Computed values

formula & system & functional & remark & quadrupole coupling C_Q of ¹¹⁵In [MHz] \\
\hline
amorphous-phase InGaZnO4 & In atom (bonded to 5 O; 3.31 Å from the defect) at interstitial H (charge +1; as a hydroxyl; nearest metals Ga at 2.5 Å, In at 2.7 Å, In at 2.8 Å, Ga at 3.1 Å and In at 3.1 Å) & HSE06 on r2SCAN geometries & such values missed their lab check, which had only other elements; a learned potential made the glass & 119 \\